Calculated properties

DFT-HSE06 gives the As_Al defect in AlN (aluminum nitride) (charge -1, spin 1/2, about Cs symmetry, nucleus: Al with 4 N at 1.83 to 1.91 Å, 3.42 Å from the atom with the most spin, mean of 2 alike) (remark: this charge is never the stable one) an aluminum-27 nuclear quadrupole coupling eQV_zz/h of -6.07 MHz, an asymmetry parameter η of 0.32, a Voronoi spin population of the atom of 0.001 electrons, a s contribution to the site's PAW-sphere spin magnetisation of -0.001 electrons, a p-orbital spin population in the atom's PAW sphere of -0.001 electrons and an atomic d spin population ρd (PAW sphere) of 0.001 electrons.
DFT-HSE06 gives V_Al–Ge_Al in α-Al₂O₃ (charge -1, spin 1/2, about C1 symmetry, nucleus: Al with 6 O at 1.83 to 1.96 Å, 1.87 Å from the atom with the most spin) an aluminum-27 nuclear quadrupole coupling eQV_zz/h of -1.86 MHz, an asymmetry parameter η of 0.34, a Voronoi spin population of the atom of -0.007 electrons, a s contribution to the site's PAW-sphere spin magnetisation of -0.003 electrons, a p-orbital spin population in the atom's PAW sphere of -0.005 electrons and an atomic d spin population ρd (PAW sphere) of -0.001 electrons.
DD-PBE0 on HSE06 geometries gives V_O–Al_Zr in HfZrO₄ (hafnium zirconium oxide) (Pc) (polar orthorhombic phase, Hf and Zr in alternate (001) planes, charge +2, spin 1/2, on the O site with 2 Hf and 2 Zr at a mean 2.19 Å, about C1 symmetry, nucleus: Al with 6 O at 1.92 to 1.98 Å, part of the defect, 1.95 Å from the atom with the most spin) an aluminum-27 nuclear quadrupole coupling eQV_zz/h of 3.51 MHz and a Voronoi spin population of the atom of -0.008 electrons.
PBEsol on HSE06 geometries predicts that Niᵢ–Al_Si in Si (charge 0, spin 1/2, about Cs symmetry, nucleus: Al with 1 Ni at 2.36 Å and 4 Si at 2.39 to 2.56 Å, part of the defect, 2.36 Å from the atom with the most spin) has an aluminum-27 nuclear quadrupole coupling eQV_zz/h of 11.8 MHz and a Voronoi spin population of the atom of 0.079 electrons.